Computed values

Q: What does r2SCAN meta-GGA give for NaLiTeO4 (P2/m)?
A: The density is 4.16 g/cm³, the energy above competing phases is 50 meV/atom and the cohesive energy is 3.90 eV/atom.

Task: estimate the r2SCAN meta-GGA result for Sb2OS2 (P4/nmm).
Answer: hole mass in the heaviest direction 8.26 mₑ, holes' distance to the next band at their edge 0.26 eV, electrons' least distance to the next band, among the states near their edge 0.00 eV, holes' least distance to the next band, among the states near their edge 0.00 eV and mean hole mass within the layers in r2SCAN 0.04 mₑ

Q: What does HSE06 hybrid DFT give for NaCdP (Pnma)?
A: The energy of formation is -0.40 eV per atom.

Task: estimate the r2SCAN+rVV10 with independent particles and HSE06's gap, where absorption reaches 1 per μm result for RbKAsP2 (Fmmm) (remark: by direct transitions alone, 0.28 eV above the indirect gap).
Answer: photon energy at which absorption reaches 1 per μm 1.35 eV